Simulation summary

compound & symmetry & system & functional & remark & optical dielectric constant ε$_∞$ with the gap opened to match HSE06 & ε$_{static}$ (E$_g$ widened to the HSE06 value) \\
\hline
hexagonal WTe$_2$ & P6$_3$/mmc, No. 194 & carriers: holes & PBEsol, with the gap widened to HSE06's & - & 15.8 & 16.7 \\
chalcopyrite-type CuPN$_2$ & - & carriers: holes & PBEsol, with the gap widened to HSE06's & - & 5.7 & 10.1 \\
w-BN & P63mc & carriers: holes & PBEsol, with the gap widened to HSE06's & - & 4.2 & 6.4 \\
rhombohedral Ga$_3$AlO$_6$ & R3, No. 146 & carriers: electrons & PBEsol, with the gap widened to HSE06's & - & 3.7 & 13.4 \\
hexagonal WSeS & P$\bar{6}$m2, No. 187 & carriers: electrons & PBEsol, with the gap widened to HSE06's & - & 11.1 & 11.2 \\
2H-MoSe$_2$ & - & - & PBEsol, with the gap widened to HSE06's & - & 11.7 & 12.0 \\
GeSi7C8 & Pmm2 & carriers: holes & PBEsol, with the gap widened to HSE06's & - & 6.5 & 9.8 \\
orthorhombic WMo$_2$Se$_2$S$_4$ & Cmcm, No. 63 & - & PBEsol, with the gap widened to HSE06's & - & 11.7 & 11.9 \\
rhombohedral LiHoSe$_2$ & R$\bar{3}$m, No. 166 & carriers: electrons & PBEsol, with the gap widened to HSE06's & 4f levels left out & 6.2 & 20.3 \\
AgAl2SbTe2 & I-4m2 & carriers: holes & PBEsol, with the gap widened to HSE06's & - & 8.7 & 10.5 \\
hexagonal WMoTe$_4$ & P$\bar{6}$m2, No. 187 & carriers: holes & PBEsol, with the gap widened to HSE06's & - & 16.3 & 17.5 \\
tetragonal BePtS$_2$ & P4$_2$/mmc, No. 131 & carriers: both & PBEsol, with the gap widened to HSE06's & - & 7.7 & 8.6 \\
cubic LiInSi & F$\bar{4}$3m, No. 216 & carriers: holes & PBEsol, with the gap widened to HSE06's & - & 19.5 & 25.4 \\
MgIn2SiP4 & I-42m & carriers: electrons & PBEsol, with the gap widened to HSE06's & - & 8.4 & 11.3 \\
BeGeN2 & P-4m2 & carriers: holes & PBEsol, with the gap widened to HSE06's & - & 4.8 & 9.2 \\
hexagonal GaAlTe$_2$ & P6$_3$mc, No. 186 & carriers: electrons & PBEsol, with the gap widened to HSE06's & - & 7.8 & 9.4 \\
zincblende SnSi & - & carriers: both & PBEsol, with the gap widened to HSE06's & - & 15.1 & 15.3 \\
TlLaSe2 & R-3m & carriers: holes & PBEsol, with the gap widened to HSE06's & - & 7.2 & 22.4 \\
stannite CuZn$_2$GaSe$_4$ & I$\bar{4}$2m, No. 121 & carriers: electrons & PBEsol, with the gap widened to HSE06's & - & 7.1 & 9.9 \\
tetragonal CdBeS$_2$ & I$\bar{4}$2d, No. 122 & carriers: holes & PBEsol, with the gap widened to HSE06's & - & 5.2 & 8.7 \\